Computed values

crystal, symmetry, case, theory, result, measured
Rb2CuCoF6, "Cmmm, no. 65", -, r2SCAN+U, crystallographic density Dx 4.83 g/cm^3; energy relative to the most stable decomposition products 15 meV/atom, -
Na3Ga5O9, C2, -, r²SCAN, crystallographic density Dx 4.86 g/cm^3; energy relative to the most stable decomposition products 98 meV/atom; cohesive energy per atom 4.50 eV per atom, -
HfCo4Sn, F-43m, -, r²SCAN, crystallographic density Dx 10.74 g/cm^3; energy relative to the most stable decomposition products 105 meV/atom; cohesive energy per atom 4.91 eV per atom; density of states at the Fermi level 1.05 per eV per atom, -
arsenopyrite-type FeSbS, -, -, GGA-PBEsol, crystallographic density Dx 7.27 g/cm^3, "density = 6.95 g/cm³ (gudmundite, calculated from X-ray cell)"
Ca5Pb3, "P6_3/mcm, no. 193", -, r²SCAN, crystallographic density Dx 5.14 g/cm^3; energy relative to the most stable decomposition products 25 meV/atom; cohesive energy per atom 3.04 eV per atom; density of states at the Fermi level 0.73 per eV per atom, -
CaFeN2, "I-42d, no. 122", -, r²SCAN, crystallographic density Dx 4.16 g/cm^3; cohesive energy per atom 4.63 eV per atom; density of states at the Fermi level 0.31 per eV per atom, -
Zr6Sn2Si, "P-62m, no. 189", -, r²SCAN, crystallographic density Dx 6.84 g/cm^3; energy relative to the most stable decomposition products -27 meV/atom; cohesive energy per atom 5.71 eV per atom; density of states at the Fermi level 0.37 per eV per atom, -
NaLuS2, "R-3m, no. 166", -, r2SCAN+rVV10, crystallographic density Dx 5.12 g/cm^3; energy relative to the most stable decomposition products -182 meV/atom; cohesive energy per atom 5.09 eV per atom, -
1T-MnO2, -, -, r2SCAN+rVV10, crystallographic density Dx 4.64 g/cm^3; energy relative to the most stable decomposition products 91 meV/atom; cohesive energy per atom 5.04 eV per atom, "MnO2 (phase not stated): cohesive energy = 1299.1 kJ/mol, or 4.4881 eV per atom (298.15 K, atomisation enthalpy at 298 K); MnO2 (pyrolusite, P42/mnm): density = 5.026 g/cm³ (specific gravity)"
MgGe3O6, R-3, -, r²SCAN, crystallographic density Dx 4.72 g/cm^3; energy relative to the most stable decomposition products 53 meV/atom; cohesive energy per atom 4.98 eV per atom, -
LaPtSn, P-62m, -, r²SCAN, crystallographic density Dx 10.48 g/cm^3; energy relative to the most stable decomposition products -69 meV/atom; cohesive energy per atom 5.45 eV per atom; density of states at the Fermi level 0.27 per eV per atom, -
Cs7Tl5In2, "Cm, no. 8", -, GGA-PBE, crystallographic density Dx 4.54 g/cm^3; energy relative to the most stable decomposition products 29 meV/atom; cohesive energy per atom 1.51 eV per atom, -
CsCN, R3m, -, r2SCAN+rVV10, crystallographic density Dx 3.62 g/cm^3; cohesive energy per atom 4.85 eV per atom, CsCN (Pm-3m): density = 3.34 g/cm³
K3Ag4O8, "Cmmm, no. 65", -, r²SCAN, crystallographic density Dx 4.44 g/cm^3; energy relative to the most stable decomposition products 69 meV/atom; cohesive energy per atom 3.03 eV per atom; density of states at the Fermi level 0.35 per eV per atom, -
Te11Cl2, "C2, no. 5", -, r2SCAN+D4, crystallographic density Dx 5.49 g/cm^3; energy relative to the most stable decomposition products 49 meV/atom, -
NiAs-type MgPo, -, -, r2SCAN+rVV10, crystallographic density Dx 6.80 g/cm^3; cohesive energy per atom 2.85 eV per atom, "density = 6.7 g/cm³ (NiAs type, calculated from lattice parameters)"
Lu3Ir7B2, R-3m, no spin, GGA-PBE, crystallographic density Dx 16.79 g/cm^3; cohesive energy per atom 7.07 eV per atom; density of states at the Fermi level 0.89 per eV per atom, -
SrP2N4, "Cm, no. 8", -, r²SCAN, crystallographic density Dx 3.95 g/cm^3; energy relative to the most stable decomposition products 16 meV/atom; cohesive energy per atom 5.00 eV per atom, -
Sr2TiReO6, "I4/m, no. 87", -, r2SCAN+U, crystallographic density Dx 6.85 g/cm^3; density of states at the Fermi level 0.05 per eV per atom, -
CeCo4B, "P6/mmm, no. 191", -, r²SCAN, crystallographic density Dx 8.65 g/cm^3; energy relative to the most stable decomposition products 40 meV/atom; cohesive energy per atom 5.03 eV per atom; density of states at the Fermi level 0.84 per eV per atom, -
MnTiI5, Ama2, -, r2SCAN+U, crystallographic density Dx 3.79 g/cm^3; energy relative to the most stable decomposition products 31 meV/atom, -
Nb2N, P-3m1, -, r²SCAN, crystallographic density Dx 8.08 g/cm^3; energy relative to the most stable decomposition products 133 meV/atom; cohesive energy per atom 6.80 eV per atom; density of states at the Fermi level 0.40 per eV per atom, "Nb2N (phase not stated): density = 8.33 g/cm³ (300 K, 32.4 at.% N)"
Na2CoMnO4, "Imma, no. 74", -, r²SCAN, crystallographic density Dx 4.63 g/cm^3; energy relative to the most stable decomposition products 56 meV/atom; cohesive energy per atom 4.46 eV per atom, -
Ba2Fe2Al2H13, "P-6, no. 174", -, r²SCAN, crystallographic density Dx 3.83 g/cm^3; cohesive energy per atom 2.95 eV per atom; density of states at the Fermi level 0.128 per eV per atom, -
Si2H6BrCl, "Cm, no. 8", -, r2SCAN+D4, crystallographic density Dx 1.75 g/cm^3; energy relative to the most stable decomposition products 1 meV/atom, -
Th2PaIr3Pd2, "Cmcm, no. 63", -, r²SCAN, crystallographic density Dx 15.02 g/cm^3; energy relative to the most stable decomposition products 21 meV/atom; cohesive energy per atom 6.95 eV per atom; density of states at the Fermi level 0.50 per eV per atom, -
KCoPdF6, "P1, no. 1", -, r2SCAN+U, crystallographic density Dx 4.05 g/cm^3; energy relative to the most stable decomposition products 70 meV/atom, -
Sr2CoIrO6, "P-1, no. 2", -, r2SCAN+U, crystallographic density Dx 6.89 g/cm^3; energy relative to the most stable decomposition products 39 meV/atom; density of states at the Fermi level 0.12 per eV per atom, -
ZrPtGe, "Pnma, no. 62", -, GGA-PBE, crystallographic density Dx 11.43 g/cm^3; energy relative to the most stable decomposition products 13 meV/atom; cohesive energy per atom 6.15 eV per atom; density of states at the Fermi level 0.09 per eV per atom, -
zircon-type YAsO4, "I4_1/amd, no. 141", -, r²SCAN, crystallographic density Dx 4.81 g/cm^3; energy relative to the most stable decomposition products -191 meV/atom; cohesive energy per atom 5.68 eV per atom, "density = 4.866 g/cm³ (chernovite, single crystal, calculated from X-ray cell)"
CsRaF3, "R3c, no. 161", -, r2SCAN+rVV10, crystallographic density Dx 5.41 g/cm^3; energy relative to the most stable decomposition products 84 meV/atom; cohesive energy per atom 4.57 eV per atom, -
Sc2S3, "Fddd, no. 70", NSP calculation, r²SCAN, crystallographic density Dx 2.89 g/cm^3; cohesive energy per atom 5.58 eV per atom, "Sc2S3 (Fddd): density = 2.917 g/cm³ (x-ray), cohesive energy = 5.71 eV per atom (heats of formation)"